DFT results

Sn₂S₃Se [Pm, #6], +3% biaxial strain parallel to (100), zero out-of-plane strain by PBE+D3 (remark: doubtful) -> mean electron effective mass 0.38 m_e
CuAuRe₂O₈ [I-4, #82] by PBE+U -> mean electron effective mass 0.95 m_e
Hf3ZrSe8 [C2/m], +2% biaxial strain in the (100) plane, other dimensions held by PBE+D3(BJ) (remark: doubtful) -> mean electron effective mass 0.47 m_e
β-quartz SiO₂ by DFT (r2SCAN) -> mean electron effective mass 0.52 m_e; vs expt.: SiO2 (amorphous): electron mass 0.5 m_e (film, tunnelling effective mass, thermally grown thin oxide, Fowler-Nordheim tunnelling)
matlockite-type BaFCl, P = 0.5 GPa by rSCAN -> mean electron effective mass 0.54 m_e
Sc₄InB₂N₇ [Cm, #8], (001) biaxial strain, ε = +0.5% by DFT (PBE) -> mean electron effective mass 0.69 m_e
In₂Ga₂SSe₃, 2D slab by DFT (PBE) -> mean electron effective mass 0.21 m_e
B₆P₅N [Cm, #8], [100]–[010] shear strain: +4.5% by GFN1-xTB (tight binding) -> mean electron effective mass 0.73 m_e
SnZnO₂ [P4mm, #99] by PBE+D3(BJ) -> mean electron effective mass 0.47 m_e
Rb₃Na₂Br₅ [I4/mmm, #139], (001) biaxial strain, ε = +3% by r²SCAN+D3(BJ) -> mean electron effective mass 0.39 m_e
SnGe₃O₈ [Cmmm, #65], uniaxial [010] strain of +2.4% by revPBE+D3(BJ) -> mean electron effective mass 0.19 m_e
Ge₃Si₃N₈ [Pm, #6], +1.5% biaxial strain parallel to (001), zero out-of-plane strain by SCAN -> mean electron effective mass 0.34 m_e
MgAl₂SiO₆ [P-6m2, #187] by DFT (PBE) -> mean electron effective mass 0.38 m_e
RbInZr₂O₆ [I-42m, #121] by DFT-LDA -> mean electron effective mass 0.45 m_e
TiZrO₄ [R-3m, #166], P = 9 GPa by DFT (PBE) -> mean electron effective mass 0.95 m_e
ScYN₂ [P2/m, #10] by DFT (r2SCAN) (remark: doubtful) -> mean electron effective mass 0.21 m_e
GaP by PBEsol+SOC (remark: doubtful) -> mean electron effective mass 0.31 m_e; vs expt.: electron mass 0.25 m_e (n-type, cyclotron mass, B along [100], pulsed-field cyclotron resonance)
KLaAu4O8 [I-4] by PBE+D3 -> mean electron effective mass 1.70 m_e
MgGeO₃ ilmenite, P = 2.5 GPa by rSCAN -> mean electron effective mass 0.36 m_e
Ga₃Al₂P₅ [Imm2, #44] by PBE+D3+SOC (remark: doubtful) -> mean electron effective mass 0.35 m_e
Ge₂OF₅ [C2/m, #12] by DFT (PBEsol) -> mean electron effective mass 0.56 m_e
PbSnBr₂I₂ [Pm, #6], (001) biaxial strain, ε = +2.4% by rev-vdW-DF2 -> mean electron effective mass 0.43 m_e
WMoS₂Se₂ [Cm, #8], uniaxial [001] strain of +1.2% by DFT (PBE) (remark: doubtful) -> mean electron effective mass 0.60 m_e
In₃Ga₂AlP₆ [Cm, #8], uniaxial [100] strain of -1% by DFT (PBEsol) -> mean electron effective mass 0.12 m_e